At the HSE06 on r²SCAN geometries level, an O atom (bonded to 1 In and 3 Zn; 2.95 Å from the defect) at an O vacancy with one H 2.6 Å away (charge -1; as H on metal; the missing O was bonded to 2 In and 1 Zn; the metals nearest to the vacant site are In at 1.5 Å, In at 1.9 Å, Zn at 3.3 Å, Zn at 3.4 Å and Zn at 3.5 Å) in reduced-density amorphous InGaZnO₄ (ρ = 5.53 g cm⁻³) (remark: such values missed their lab check; a learned potential made the glass; the structure isn't a minimum in HSE06; metals trap two of the electrons, and in HSE06 such forms are almost never as stable as charge +1) shows a ¹⁷O quadrupole coupling constant (C_Q) of 2.51 MHz.
According to LAK on r²SCAN geometries, an O atom (bonded to 2 In and 2 Zn; 3.08 Å from the defect) at an O vacancy holding two H (charge 0; as two H on metals; the missing O was bonded to 1 In and 2 Zn; nearest metals Zn at 2.0 Å, In at 2.1 Å, Zn at 2.3 Å, In at 3.4 Å and In at 3.4 Å) in amorphous In-Zn oxide (In:Zn = 2:1) (remark: such values missed their lab check; a learned potential made the glass) has a ¹⁷O quadrupole coupling constant (C_Q) of 2.88 MHz.
At the HSE06 on r²SCAN geometries level, an O atom (bonded to 2 In, 1 Ga and 1 Zn at 1.86 to 2.54 Å) in amorphous In-Ga-Zn oxide (In:Ga:Zn = 4:1:1) (defect-free, quenched sample 7) (remark: such values missed their lab check; a learned potential made the glass) shows a ¹⁷O quadrupole coupling constant (C_Q) of 3.07 MHz.
At the HSE06 on r²SCAN geometries level, an O atom (bonded to 3 In and 1 Zn; 3.04 Å from the defect) at an O vacancy (charge 0; the missing O was bonded to 1 In and 2 Zn; nearest metals Zn at 1.6 Å, Zn at 1.6 Å, In at 1.8 Å, In at 3.1 Å and In at 3.6 Å) in amorphous In-Zn oxide (In:Zn = 5:1) (remark: such values missed their lab check; a learned potential made the glass) shows a ¹⁷O quadrupole coupling constant (C_Q) of -2.69 MHz.
At the LAK on r²SCAN geometries level, an O atom (bonded to 1 In and 3 Ga; 2.90 Å from the defect) at an O vacancy holding one H (charge +1; as H on metal; the missing O was bonded to 2 In and 2 Ga; nearest metals Ga at 1.8 Å, In at 2.2 Å, Ga at 2.3 Å, In at 2.4 Å and Ga at 3.4 Å) in non-crystalline In-Ga oxide of metal composition In:Ga = 2:1 (remark: such values missed their lab check; a learned potential made the glass; the structure isn't a minimum in HSE06) shows a ¹⁷O quadrupole coupling constant (C_Q) of 4.86 MHz.
According to LAK on r²SCAN geometries, an O atom (bonded to 3 In; 2.91 Å from the defect) at an O vacancy holding one H (charge -1; as H on metal; the missing O was bonded to 3 In and 1 Ga; nearest metals In at 2.2 Å, In at 2.6 Å, Ga at 2.7 Å, In at 2.8 Å and In at 3.3 Å) in amorphous In-Ga-Zn-O (In:Ga:Zn = 5:1:6) (remark: such values missed their lab check; a learned potential made the glass; it may ionize in a larger cell; metals trap two of the electrons, and in HSE06 such forms are almost never as stable as charge +1) has a ¹⁷O quadrupole coupling constant (C_Q) of 5.04 MHz.
According to HSE06 on r²SCAN geometries, an O atom (bonded to 3 In; to 4 In without the defect; 2.53 Å from the defect) at an O vacancy with one H 2.6 Å away (charge -1; as H on metal; the missing O was bonded to 4 In; the metals nearest to the vacant site are In at 1.8 Å, In at 2.1 Å, In at 2.3 Å, In at 3.0 Å and In at 3.9 Å) in am-In₂O₃ (remark: such values missed their lab check; a learned potential made the glass; it may ionize in a larger cell; metals trap two of the electrons, and in HSE06 such forms are almost never as stable as charge +1) has a ¹⁷O quadrupole coupling constant (C_Q) of -5.03 MHz.
According to r2SCAN, an O atom (bonded to 1 In and 2 Ga at 1.84 to 2.16 Å) in amorphous In-Ga-Zn-O (In:Ga:Zn = 2:3:1) (defect-free quenched configuration #6) (remark: such values missed their lab check; a learned potential made the glass) has a ¹⁷O quadrupole coupling constant (C_Q) of 5.16 MHz and an electric field gradient asymmetry parameter of 0.24.
At the r2SCAN level, an O atom (bonded to 3 Ga; 2.50 Å from the defect) at interstitial H (charge -1; as H on metal; nearest metals Ga at 1.7 Å, Ga at 1.8 Å, Ga at 2.6 Å, Ga at 2.9 Å and Ga at 3.2 Å) in amorphous Ga2O3 (remark: such values missed their lab check; a learned potential made the glass; usually not the lowest form at this charge) shows a ¹⁷O quadrupole coupling constant (C_Q) of 5.83 MHz and an electric field gradient asymmetry parameter of 0.74.
According to LAK on r²SCAN geometries, an O atom (bonded to 3 In and 1 Zn; to 2 In and 1 Zn without the defect; 2.52 Å from the defect) at an O vacancy with one H 2.3 Å away (charge -1; as H on metal; the missing O was bonded to 1 In and 2 Ga; the metals nearest to the vacant site are Ga at 1.7 Å, In at 1.7 Å, Ga at 2.2 Å, Zn at 3.2 Å and In at 3.2 Å) in amorphous In-Ga-Zn-O (In:Ga:Zn = 2:1:1) (remark: such values missed their lab check; a learned potential made the glass; it may ionize in a larger cell; metals trap two of the electrons, and in HSE06 such forms are almost never as stable as charge +1; the sign means little, as η is near 1) has a ¹⁷O quadrupole coupling constant (C_Q) of -3.42 MHz.
According to r2SCAN, an O atom (bonded to 2 In and 2 Ga at 1.89 to 2.27 Å) in non-crystalline In-Ga oxide of metal composition In:Ga = 3:1 (defect-free quenched configuration #7) (remark: such values missed their lab check; a learned potential made the glass) has a ¹⁷O quadrupole coupling constant (C_Q) of -2.32 MHz and an electric field gradient asymmetry parameter of 0.59.
According to LAK on r²SCAN geometries, an O atom (bonded to 2 In and 2 Zn; 3.85 Å from the defect) at interstitial H (charge -1; as H on metal; nearest metals Zn at 1.8 Å, In at 1.9 Å, In at 2.3 Å, Zn at 2.8 Å and Zn at 3.2 Å) in non-crystalline In-Zn oxide of metal composition In:Zn = 1:2 (remark: such values missed their lab check; a learned potential made the glass; usually not the lowest form at this charge; includes a lasting rearrangement of the glass) has a ¹⁷O quadrupole coupling constant (C_Q) of -2.45 MHz.
At the LAK on r²SCAN geometries level, an O atom (neighbours Zn at 1.94 Å (which has 4 O), Ga at 1.98 Å (6 O), Zn at 2.07 Å (5 O), Ga at 2.11 Å (5 O); 2.52 Å from the defect) at interstitial H (charge -1; as H on metal; nearest metals Ga at 1.6 Å, Zn at 2.1 Å, Ga at 2.9 Å, Zn at 3.0 Å and Zn at 3.3 Å) in non-crystalline Ga-Zn oxide of metal composition Ga:Zn = 1:1 (remark: such values missed their lab check; a learned potential made the glass; usually not the lowest form at this charge) shows a ¹⁷O quadrupole coupling constant (C_Q) of 2.45 MHz and an electric field gradient asymmetry parameter of 0.37.
According to LAK on r²SCAN geometries, an O atom (bonded to 1 In and 2 Ga; 2.63 Å from the defect) at interstitial H (charge -1; as H on metal; nearest metals Ga at 1.5 Å, In at 2.7 Å, Ga at 2.8 Å, Ga at 3.5 Å and Ga at 3.6 Å) in non-crystalline In-Ga oxide of metal composition In:Ga = 1:2 (remark: such values missed their lab check; a learned potential made the glass; usually not the lowest form at this charge; includes a lasting rearrangement of the glass) has a ¹⁷O quadrupole coupling constant (C_Q) of 4.45 MHz.
According to LAK on r²SCAN geometries, an O atom (bonded to 1 Ga and 3 Zn; 2.48 Å from the defect) at an O vacancy (charge 0; the missing O was bonded to 1 Ga and 2 Zn; nearest metals Zn at 1.3 Å, Ga at 1.6 Å, Zn at 2.2 Å, Zn at 3.4 Å and Ga at 3.4 Å) in non-crystalline Ga-Zn oxide of metal composition Ga:Zn = 1:2 (remark: such values missed their lab check; a learned potential made the glass) has a ¹⁷O quadrupole coupling constant (C_Q) of 2.52 MHz.
According to r2SCAN, an O atom (bonded to 1 In and 3 Ga; to 1 In and 2 Ga without the defect; 3.96 Å from the defect) at interstitial H (charge -1; as H on metal; nearest metals Ga at 1.5 Å, Ga at 2.6 Å, Ga at 2.7 Å, In at 2.8 Å and Ga at 3.1 Å) in non-crystalline In-Ga oxide of metal composition In:Ga = 1:5 (remark: such values missed their lab check; a learned potential made the glass; usually not the lowest form at this charge; includes a lasting rearrangement of the glass; the sign means little, as η is near 1) has a ¹⁷O quadrupole coupling constant (C_Q) of 2.97 MHz and an electric field gradient asymmetry parameter of 1.